DFT results

[r2SCAN+rVV10] free-standing α-Al₂O₃(0001) thin film (corundum, R3̄c, 8 cation layers), indexed with a = 4.8 Å, b = 4.8 Å, c = 13.0 Å, O adatoms in a peroxo configuration, 1 per 20 Å² cell on each face (remark: not checked against measurements): surface relaxation of the metal-layer spacing d_1,2 compared with the bulk crystal (first layer outermost, mean of both surfaces) = -11.7 %, surface relaxation of the metal-layer spacing d_2,3 compared with the bulk crystal (first layer outermost, mean of both surfaces) = 3.3 %, surface relaxation of the metal-layer spacing d_3,4 compared with the bulk crystal (first layer outermost, mean of both surfaces) = 0.0 %, surface relaxation of the metal-layer spacing d_4,5 compared with the bulk crystal (first layer outermost, mean of both surfaces) = -0.1 %
[optB88-vdW//rev-vdW-DF2] the reaction OH* → H* + O* on Pt(111) (remark: the same calculation in rev-vdW-DF2 missed its lab check): activation energy from the adsorbed reactant = 1.01 eV
[r2SCAN-D4//ωB97X-D3(BJ)] gaseous SiHBr, name: bromosilylene: IE_ad = 8.76 eV
[rev-vdW-DF2] cyclopentadienyl overlayer on NbSi₂(101̄2) (Si-terminated), supercell area of 2.05 nm² (remark: not checked against measurements; lies above a mixture of thinner and denser layers in rev-vdW-DF2): average formation energy per adsorbate at a coverage of 4.9 nm⁻², relative to gas-phase CH₄ and H₂ = 5.91 eV
[RPBE ΔSCF on r2SCAN+rVV10 geometries] clean (110) surface of molybdenum, C atom (in C8H10O2Ru; bonded to 3 H and C; one of 2 alike) of reacted tricarbonyl(2,3-dimethylbutadiene)ruthenium (split into C8H10O2Ru (on Mo) and CO (on Mo)), adsorbate coverage of 0.89 per nm² (remark: its lab check passed, but had no case like this; other products may be lower; the hole is probably overscreened in this small cell; a charge-transfer final state, so the main line may lie higher): binding energy E_b of the carbon 1s level with respect to the Fermi energy after calibration to one experimental line = 285.07 eV
[transition-state theory on r2SCAN+rVV10] bare ruthenium(0001), reaction [C5H6O2]H* + Ta(NMe2)5 → [C5H6O2]Ta(NMe2)4* + HNMe2 (Ta(NMe2)5 = pentakis(dimethylamido)tantalum) at a full inhibitor layer of acetylacetone (enol) (bound by Hacac → C5H7O2* + ½ H2; 2.5 per nm²), in-plane cell area 1.57 nm², pressure of the gas 10 Pa (remark: not checked against measurements; from a constrained structure, not a true saddle; with estimated vibrations): activation energy for reaction out of the adsorbed state from the Arrhenius equation at 250 °C = 0.89 eV, base-10 logarithm of the Arrhenius A factor for reaction from the adsorbed precursor state in s⁻¹ at 250 °C = 9.0, base-10 logarithm of the unimolecular rate constant from the adsorbed state in s⁻¹ at 250 °C = 0.5, lg(k_rev/s⁻¹), T = 250 °C = 1.6, log10 of the reaction probability at 250 °C = -9.9
[TASK] near-interface oxygen vacancy in a-HfO₂/a-InGaZnO₄, 0.8 Å deep in the a-HfO₂ layer measured from interface 1, bonded to 1 Ga, 2 Hf and 1 Zn (remark: one site in one model; a nearby site is lower; a lower state of another sort isn't counted; includes a wider rearrangement of the stack; not converged with the cell's size; a lower structure may be missing; the same calculation in HSE06 missed its lab check): U_eff (q = +1) = -1.85 eV
[rev-vdW-DF2] reaction MoCp(NH)* → Mo(Cp)* + NH* on Mo/N-terminated β-Mo2N(001): Mo–N distance in the transition state, breaking bond = 2.83 Å, ν‡ (magnitude of the imaginary frequency, fixed slab) = 276 cm⁻¹, q_Bader(ads) at the TS = -0.57 e, ZPE difference between transition state and initial state = -0.06 eV
[DFT-r2SCAN] amorphous oxide with a metal composition of In:Ga:Zn = 1:1:4, Zn atom (neighbours O at 1.91, 1.93, 2.06, 2.24 and 2.25 Å; nearest metal Ga at 2.87 Å; 2.76 Å from the defect) at interstitial H (charge +1; as a hydroxyl; nearest metals Zn at 2.3 Å, Ga at 2.4 Å, Ga at 2.7 Å, Zn at 2.8 Å and Zn at 3.2 Å) (remark: such values missed their lab check; a learned potential made the glass; includes a lasting rearrangement of the glass): ⁶⁷Zn NMR quadrupolar coupling parameter C_Q = -31.0 MHz, EFG asymmetry parameter η = 0.42
[r2SCAN+rVV10] free-standing ZrO₂ slab (parent phase: polar orthorhombic Pca21, orientation: (011), cation layers: 8), ε_biaxial = -3%, bare slab, polar axis ∥ [001], +/− faces defined by as-cut P (remark: not checked against measurements; the film left that phase as it relaxed, and what it became depends on the search): mean bond length in cation plane 1 from the P+ surface = 2.105 Å, mean bond length in cation plane 2 from the P+ surface = 2.135 Å, mean bond length in cation plane 3 from the P+ surface = 2.121 Å, mean bond length in cation plane 4 from the P+ surface = 2.129 Å, mean bond length in cation plane 5 from the P+ surface = 2.129 Å, mean bond length in cation plane 6 from the P+ surface = 2.121 Å
[r2SCAN + T-matrix and Boltzmann transport] c-Si, iridium at a substitutional site (Ir_{Si}), charge-neutral paramagnetic centers with 1 unpaired electron, N_def = 1×10^20 cm^-3 (remark: this method missed its lab check; leaves out scattering by the defect's spin or reorientation; rough, as its electronic state depends on the k-points): k_L (T = 300 K, boundary scattering length 20 nm) = 12.2 W/m·K, k_L (T = 300 K, boundary scattering length 100 nm) = 21.1 W/m·K, k_L (T = 300 K, boundary scattering length 1000 nm) = 28.2 W/m·K
[PW6B95-D3(BJ)//ωB97X-D3(BJ)] gas-phase reaction HfCl4 + SiF(OH)(OSiH3)2 → Hf(OSiF(OSiH3)2)Cl3 + HCl, second reactant: a molecular model of a silanol beside a fluoride; surface modeled: silica (remark: not checked against measurements): ΔH_r(T = 298 K) = -16.2 kJ/mol
[r2SCAN on HSE06 geometries] cubic Y₂O₃ (No. 206), nitrogen substituting for oxygen (N_{O}), charge +3, spin 1, about C1 symmetry, nucleus: Y with 5 O at 2.15 to 2.38 Å and 1 N at 2.45 Å, 2.45 Å from the atom with the most spin (remark: this charge is never the stable one): ∫(ρ↑ − ρ↓) dV over the atom's Voronoi cell = 0.023 electrons
[r2SCAN with spin–orbit coupling + Boltzmann transport with a constant mean free path] K3Au5In (Imma), r2SCAN structure, axes a < c < b (remark: the same calculation in r2SCAN missed its lab check): 1/(e·abs(mean R_H)) at 295 K = 0.381 ×10²² cm⁻³, carrier Hall mobility normalised to a mean free path of 1 nm at 295 K = 4.03 cm² V⁻¹ s⁻¹
[r2SCAN with semicore states] amorphous In-Zn mixed oxide with a molar In-to-Zn ratio of 5:1, O atom (bonded to 3 In at 2.05 to 2.18 Å), melt-quench model no. 2, without defects (remark: such values missed their lab check; a learned potential made the glass): ¹⁷O QCC (C_Q) = 4.22 MHz
[transition-state theory on HSE06-D3(BJ)//r2SCAN+rVV10] methylated amorphous SiO₂ with 2.8 × 10¹⁴ Si-CH₃/cm² and 1.4 × 10¹⁴ OH/cm² (SiOCH model), reaction O-H* + Ru(tmm)(CO)3 → O-Ru(CO)3(tmm·H)* (Ru(tmm)(CO)3 = tricarbonyl(trimethylenemethane)ruthenium) at a full inhibitor layer of butylphosphonic acid (bound by BuPO3H2 + OH* → PC4H10O3* + H2O; 0.7 per nm²), in-plane cell area 1.45 nm², pressure of the gas 10 Pa (remark: not checked against measurements; one patch of a glass that a learned potential made; the product can fall back, so it assumes a further step that takes 1 s; the slab may have a lower form; with estimated vibrations): lg(r_net / s⁻¹) per site, competing pathways excluded, T = 150 °C = -14.0, lg(r_net / s⁻¹) per site, competing pathways excluded, T = 250 °C = -13.9, lg(r_net / s⁻¹) per site, competing pathways excluded, T = 350 °C = -13.9
[DFT (LDA)] wurtzite ZnO with Mg on 33.3% of the cation sites, stress-free, one quasi-random Zn32Mg16O48 cell, single domain (remark: not checked against measurements): piezoelectric coefficient e33 = 1.45 C/m², piezoelectric coefficient e31 = -0.67 C/m², piezoelectric coefficient e15 = -0.50 C/m², e31,eff of a substrate-clamped thin film = -1.48 C/m²
[rev-vdW-DF2 on r2SCAN+rVV10 geometries] a-Si₃N₄, reaction Si-N + H2 → Si-H + H-N of one molecule with one Si-N bond, one representative bond, d(Si–N) = 1.75 Å, forming ∠Si–N–Si = 113° and 123°, attacked Si bound to 4 N, leaving N to 3 Si (remark: barely checked against measurements; a learned potential made the glass; probably about 0.2 eV too low, to judge by coupled cluster on molecules; the attacked bond doesn't fully break): transition-state energy relative to the gas-phase molecule and pristine glass = 2.40 eV, barrier height from the molecule's lowest-energy configuration adjacent to the bond = 1.42 eV
[r2SCAN+rVV10] initially bare Al(110), after adsorbing 8.9 O per nm², removal of one surface atom as AlO(g), 0.90 nm² cell (remark: not checked against measurements; a rebuilt layer, which a real surface needn't reach; an upper bound): energy cost of removal at the easiest site found, with any ligands abstracted from the surface = 6.42 eV
[r2SCAN+rVV10//rev-vdW-DF2] surface reaction WHF₅(ads) + H(ads) → WF₅(ads) + H₂(ads) on W(110) (remark: this method puts whole depositions too far uphill): ΔE_rxn (species adsorbed separately) = -0.03 eV
[harmonic transition-state theory on optB88-vdW//rev-vdW-DF2] RhCl(PF₃)(ads) → Rh(PF₃)(ads) + Cl(ads) on the Rh(111) surface (remark: the same calculation in rev-vdW-DF2 missed its lab check on barriers): log₁₀ of the forward rate constant k_f (s⁻¹) at 200 °C = 8.6, log₁₀ of the forward rate constant k_f (s⁻¹) at 300 °C = 9.3, log₁₀ of the forward rate constant k_f (s⁻¹) at 400 °C = 9.8, log10(k_rev/s⁻¹) at 300 °C, per site at unit coverages = 11.6
[LAK on r2SCAN geometries] InGaZnO₄ quenched into the amorphous state at 3 K ps⁻¹, O atom (bonded to 2 In and 2 Ga; 3.92 Å from the defect) at interstitial H (charge -1; as a hydroxyl; nearest metals Ga at 2.4 Å, In at 2.5 Å, In at 2.8 Å, In at 3.2 Å and Zn at 3.3 Å) (remark: such values missed their lab check; a learned potential made the glass; it may ionize in a larger cell; metals trap two of the electrons, and in HSE06 such forms are almost never as stable as charge +1; includes a lasting rearrangement of the glass; the sign means little, as η is near 1): ¹⁷O QCC (C_Q) = 1.99 MHz
[ωB97X-D3(BJ)] gaseous ZnI2⁺, doublet, cation of: zinc diiodide: ZPVE = 0.035 eV
[r2SCAN+rVV10] monoclinic ZrO₂ (P21/c) alloyed with Ce at 6.25% of the metal sites, +3% biaxial strain relative to the polar phase's (111) plane, lowest-energy orientation for this phase, one Zr₃₀Ce₂O₆₄ SQS cell: mean Born effective charge on Ce atoms = 5.60 e, mean Born effective charge on Zr atoms = 5.34 e, mean Born effective charge on O atoms = -2.68 e